Simulation summary

Task: estimate the GGA-PBEsol result for La₂Sc₄As₂S (space group Cm).
Answer: energy of formation -1.06 eV per atom

Task: estimate the SevenNet-l3i5 (machine-learned potential) result for CuGeNO (space group Pmc2₁).
Answer: volume 13.8 Å³ per atom

Task: estimate the HSE03 result for the aluminum niobium carbide AlNb₂C (space group Cm).
Answer: volume 14.4 Å³ per atom

Task: estimate the GGA-PBEsol result for substitutional boron on the carbon site (B_C) (next to 4 W) in W₂TiSiC₄ (space group P3m1) (substitution level 1/16).
Answer: substitution energy 0.51 eV

Task: estimate the GGA-PBEsol result for the (11-20) face of cadmium bismuth antimonide CdBiSb (space group P3m1) (slab thickness = 6.4 Å).
Answer: surface energy 0.44 J/m²

Task: estimate the r²SCAN result for a neutral Zn vacancy (site 6 of 7) in HgZn7S6Se2 (space group P3m1) (48-atom cell) (remark: doubtful: the moment doesn't fit the electron count, so bands are partly filled on this k-mesh).
Answer: computed widest gap near the Fermi level 1.598 eV and computed gap between filled and empty levels 0.000 eV

Task: estimate the r²SCAN+rVV10 result for SrMg2CrN4 (space group Pmn21).
Answer: computed band gap 1.88 eV

Q: What does HSE give for substitutional chromium on the germanium site (Cr_Ge) in kesterite Cu₂ZnGeTe₄ (substitution level 1/4) (remark: doubtful: it includes the strain energy of another functional's geometry)?
A: The substitution energy is 0.58 eV.

Task: estimate the r²SCAN+D4+SOC result for substitutional silicon on the phosphorus site (Si_P) (site 2 of 3) in In₃Ga₄P₃As₄ (space group Cm) (substitution level 1/9) (remark: doubtful).
Answer: substitution energy 1.89 eV

Task: estimate the GGA-PBEsol result for the (100) face of strontium aluminum telluride SrAl₂Te₄ (space group I422) (slab thickness = 12.3 Å).
Answer: surface energy 0.21 J/m²

Task: estimate the HSE result for the rubidium indium bismuth iodide Rb₂InBiI₆ (space group R3).
Answer: hole mass (harmonic mean over directions) 0.190 m_e

Task: estimate the OFR2 result for MnNi₃ intermetallic (space group P6₃/mmc).
Answer: density of states within about 0.4 eV of the Fermi level 1.004 states/eV per atom, spin polarisation near the Fermi level -15.77 % and largest spin moment on one atom 3.436 μB
Measurements on MnNi3 (Pm-3m) find an ordered moment of 3.2 μB (for Mn, ordered alloy).

Task: estimate the PET-OMat-S (machine-learned potential) result for the (001) face of scandium zirconium carbide Sc₂Zr₃C₄ (space group C2/m) (slab thickness = 14.1 Å).
Answer: surface energy 1.08 J/m²

Task: estimate the HSE result for RbCdInI₄Br₂ (space group C2).
Answer: mean electron mass 0.56 electron masses

Q: What does HISS give for the neutral carbon interstitial (Cᵢ) in ZrCu₄Al₈ intermetallic (space group Immm) (supercell of 26 atoms)?
A: The density of states within about 0.4 eV of the Fermi level is 0.237 states/eV per atom.

Q: What does SevenNet-l3i5 (machine-learned potential) give for S substituting for As in BaCu4As2 (space group R-3m) (1 in 8)?
A: The substitution energy is -0.53 eV.